Computed values

Mo(110) with adsorbed CC(O)O by RPBE//rev-vdW-DF2 (remark: the same calculation in rev-vdW-DF2 missed its lab check) => formation energy taking CH4(g), H2O(g) and H2(g) as reference states 3.13 eV
O-vacancy defect near the interface between Al2O3 and Al0.25Ga0.75N(0001), 2.7 Å into amorphous Al2O3 from interface 1 (Ga face, (0001), of Al0.25Ga0.75N), site bonded to 4 Al, E_F at the Al0.25Ga0.75N VBM, relative to O2 molecules by DFT-HSE06 (remark: one site in one model; includes a wider rearrangement of the stack; not checked against measurements) => formation energy of the defect with charge q = 0 5.57 eV
COH on CsCl-type RuSi(110) terminated by both Ru and Si by RPBE//rev-vdW-DF2 (remark: the same calculation in rev-vdW-DF2 missed its lab check) => formation energy taking CH4(g), H2O(g) and H2(g) as reference states 2.73 eV
O interstitial in amorphous In-Ga-Zn-O (In:Ga:Zn = 1:1:2), at a site where it rests at charge 0 as a peroxide ion, with O bonded to Zn at 1.98 Å, In at 2.30 Å, In at 2.33 Å, and O bonded to Zn at 2.05 Å, Zn at 2.30 Å, Fermi level at the conduction band minimum, against ½O2 by DD-PBE0 (remark: a learned potential made the glass; not checked against measurements, and a related check on crystals missed; a single hole may be bound too weakly; one site in one model) => formation energy at charge -1 -0.47 eV
Sc(CH3NC(CH3)NCH2)(Me-amd) adsorbed on Al/Sc-terminated Al3Sc(111), Me-amd: N,N'-dimethylacetamidinate by r2SCAN+rVV10//rev-vdW-DF2 (remark: the same calculation in rev-vdW-DF2 missed its lab check) => E_f (vs. Sc(s), CH4(g), NH3(g), H2(g)) 5.70 eV
F_i in a-Ga2O3, fluoride site at q = -1, F–Ga bond lengths 2.03, 2.06 and 2.29 Å, E_F at the CBM, referenced to ½F2 by DFT-HSE06 (remark: a learned potential made the glass; not checked against measurements; one site in one model) => formation energy at charge -1 -3.73 eV
O interstitial in amorphous In-Ga-Zn-O (In:Ga:Zn = 1:3:6), at a site where it rests at charge 0 as a peroxide ion, with O bonded to Zn at 1.92 Å, Zn at 1.95 Å, Zn at 2.24 Å, and O bonded to Zn at 1.98 Å, Zn at 2.10 Å, Fermi level at the conduction band minimum, against ½O2 by DD-PBE0 (remark: a learned potential made the glass; not checked against measurements, and a related check on crystals missed; a single hole may be bound too weakly; one site in one model; includes a lasting rearrangement of the glass) => formation energy at charge -1 0.15 eV
N_O in amorphous In-Ga-Zn-O (In:Ga:Zn = 2:1:3), O site originally coordinated by two Zn (1.94, 1.97 Å) and two In (2.12, 2.27 Å), Fermi level at the CBM, relative to ½N2 and ½O2 by DFT-r2SCAN (remark: a learned potential made the glass; not checked against measurements, and a related check on crystals missed; one site in one model) => formation energy at charge +1 5.58 eV, formation energy at charge -1 4.26 eV